First-principles data

crystal & theory & remark & result \\
\hline
amorphous Hf$_{0.67}$Ti$_{0.27}$Zn$_{0.06}$O$_{1.94}$ & DFT (r2SCAN) & a learned potential made the glass & static dielectric constant ε$_0$ 20.9 \\
amorphous Sn$_{0.5}$Hf$_{0.28}$Ga$_{0.22}$O$_{1.89}$ & r2SCAN+rVV10 & a learned potential made the glass & mass density (ρ) 7.191 g/cm3; Young modulus 139 GPa; cation coordination number (mean) 5.85; bond length averaged over all bonds 2.057 Å; E$_{form}$ -2.36 eV per atom \\
Fe$_{0.71}$Hf$_{0.14}$Co$_{0.09}$Si$_{0.06}$ glass & DFT (r2SCAN) & a learned potential made the glass & mass density (ρ) 9.077 g/cm3; average number of nearest neighbors per atom 12.6; bond length averaged over all bonds 2.659 Å; E$_{form}$ -0.0212 eV per atom \\
amorphous Al$_{0.89}$Hf$_{0.11}$O$_{1.55}$ & r2SCAN+rVV10 & a learned potential made the glass & mass density (ρ) 4.035 g/cm3; Young modulus 160 GPa; cation coordination number (mean) 4.73; bond length averaged over all bonds 1.850 Å; E$_{form}$ -3.29 eV per atom \\
amorphous Ge$_{0.29}$Sb$_{0.33}$Se$_{0.38}$ & r2SCAN with HSE06's shift & a learned potential made the glass & n at 1550 nm 4.554 \\
amorphous Si$_{0.14}$Se$_{0.42}$S$_{0.44}$ & r2SCAN with HSE06's shift & a learned potential made the glass & n at 1550 nm 2.155 \\
amorphous Ge$_{0.05}$Sb$_{0.17}$Te$_{0.2}$Se$_{0.58}$ & r2SCAN+rVV10 & a learned potential made the glass & mass density (ρ) 4.982 g/cm3; Young modulus 18.0 GPa; bond length averaged over all bonds 2.586 Å; E$_{form}$ -0.0610 eV per atom \\
Ni$_{0.35}$Co$_{0.27}$Fe$_{0.27}$Zr$_{0.11}$ glass & DFT (r2SCAN) & a learned potential made the glass & mass density (ρ) 8.266 g/cm3; average number of nearest neighbors per atom 12.4; bond length averaged over all bonds 2.596 Å; E$_{form}$ -0.0373 eV per atom \\
amorphous Al70P30 oxide & r2SCAN+rVV10 & a learned potential made the glass & mass density (ρ) 2.866 g/cm3; Young modulus 107 GPa; cation coordination number (mean) 4.38; bond length averaged over all bonds 1.724 Å; E$_{form}$ -2.95 eV per atom \\
amorphous La$_{0.44}$Si$_{0.36}$Ta$_{0.13}$Al$_{0.07}$O$_{1.81}$ & DFT (r2SCAN) & a learned potential made the glass & E$_{form}$ -3.334 eV per atom \\
amorphous Al$_{0.33}$Ti$_{0.3}$Hf$_{0.26}$Ta$_{0.11}$O$_{1.89}$ & r2SCAN with HSE06's shift & a learned potential made the glass & calculated Tauc optical gap 4.27 eV; n at 633 nm 2.069 \\
amorphous Hf$_{0.42}$Al$_{0.22}$La$_{0.19}$Zr$_{0.17}$O$_{1.79}$ & r2SCAN with HSE06's shift & a learned potential made the glass & calculated Tauc optical gap 5.42 eV; n at 633 nm 2.036 \\
amorphous Hf$_{0.9}$La$_{0.1}$O$_{1.95}$ & r2SCAN with HSE06's shift & a learned potential made the glass & calculated Tauc optical gap 5.56 eV; n at 633 nm 2.078 \\
amorphous silicon calcium oxynitride (Ca/(Si+Ca) = 0.31, N/(N+O) = 0.32) & DFT (r2SCAN) & a learned potential made the glass & static dielectric constant ε$_0$ 9.11 \\
amorphous Ge48As5S25Se22 & r2SCAN with HSE06's shift & a learned potential made the glass & n at 1550 nm 3.334 \\
amorphous As$_{0.45}$Te$_{0.55}$ & r2SCAN+rVV10 & a learned potential made the glass & mass density (ρ) 5.372 g/cm3; Young modulus 19.3 GPa; average number of nearest neighbors per atom 2.50; bond length averaged over all bonds 2.643 Å; E$_{form}$ 0.118 eV per atom \\
amorphous Zr62Hf38 oxynitride with 38% N & r2SCAN with HSE06's shift & a learned potential made the glass & calculated Tauc optical gap 3.33 eV; n at 633 nm 2.480 \\
amorphous Hf$_{0.52}$Ta$_{0.27}$La$_{0.21}$O$_{2.03}$ & r2SCAN with HSE06's shift & a learned potential made the glass & calculated Tauc optical gap 5.10 eV; n at 633 nm 2.072 \\
amorphous Ge$_{0.29}$Sb$_{0.3}$Te$_{0.22}$S$_{0.19}$ & DFT (r2SCAN) & a learned potential made the glass & static dielectric constant ε$_0$ 28.0 \\
amorphous Ge50As17S21Se12 & r2SCAN with HSE06's shift & a learned potential made the glass; this method failed a lab check: Tauc gap, between like materials & calculated Tauc optical gap 0.795 eV \\
a-TiSiZrO$_x$ (Ti:Si:Zr = 60:25:15) & r2SCAN+rVV10 & a learned potential made the glass & mass density (ρ) 3.588 g/cm3; Young modulus 92.3 GPa; cation coordination number (mean) 5.15; bond length averaged over all bonds 1.898 Å; E$_{form}$ -3.24 eV per atom \\
amorphous Zr$_{0.38}$Ti$_{0.09}$Te$_{0.53}$O$_2$ & r2SCAN+rVV10 & a learned potential made the glass & mass density (ρ) 5.214 g/cm3; Young modulus 67.4 GPa; cation coordination number (mean) 4.93; bond length averaged over all bonds 2.033 Å; E$_{form}$ -2.26 eV per atom \\
amorphous Sb33Ge31Se36 & r2SCAN with HSE06's shift & a learned potential made the glass; this method failed a lab check: Tauc gap, between like materials & calculated Tauc optical gap 0.425 eV \\
amorphous Zn$_{0.79}$Al$_{0.21}$O$_{1.1}$ & r2SCAN with HSE06's shift & a learned potential made the glass & n at 633 nm 1.930 \\